First-principles data

an isolated pair of neutral Al and Zn atoms (lowest electronic state found, relative to the separate atoms) was studied in scalar-relativistic r2SCAN (remark: not checked against measurements), where its interaction energy (0.2 Å apart) equals 7449.4 eV, its interaction energy (0.25 Å apart) equals 4715.7 eV, its interaction energy (0.3 Å apart) equals 3081.5 eV, its interaction energy (0.35 Å apart) equals 2088.3 eV, its interaction energy (0.4 Å apart) equals 1456.4 eV and its interaction energy (0.45 Å apart) equals 1043.9 eV.